Computed values

(11$\bar{2}$1)[1$\bar{1}$00] symmetric tilt grain boundary in hcp Zr was studied in r²SCAN (remark: not checked against measurements), where its work of cleaving the perfect crystal on the boundary's planes equals 3.68 J/m².
Within r²SCAN, the Σ9 (771)/(-5-57)[1-10] asymmetric tilt grain boundary in diamond-cubic Ge (remark: not checked against measurements) is found to have a work of cleaving the perfect crystal on the boundary's planes of 2.42 J/m².
Within r²SCAN, the (552)[1-10] symmetric tilt grain boundary in β-Sn (remark: not checked against measurements) is found to have a work of cleaving the perfect crystal on the boundary's planes of 1.09 J/m².
Within r²SCAN, the Σ97 (5 5 12)[1-10] symmetric tilt grain boundary in bcc Ta (remark: not checked against measurements) is found to have a work of cleaving the perfect crystal on the boundary's planes of 5.84 J/m².
Within r²SCAN, the Σ19 (32-50) twin boundary in WC-type TaN (remark: not checked against measurements) is found to have a work of cleaving the perfect crystal on the boundary's planes of 6.66 J/m².
Within r²SCAN, the Σ3 (110)/(114)[1-10] asymmetric tilt grain boundary in bcc Fe (remark: not checked against measurements) is found to have a work of cleaving the perfect crystal on the boundary's planes of 5.09 J/m².
the Σ9 (5 5 11)/(1 1 13)[1-10] asymmetric tilt grain boundary in diamond-cubic Si was studied in r²SCAN (remark: not checked against measurements), where its work of cleaving the perfect crystal on the boundary's planes equals 3.57 J/m².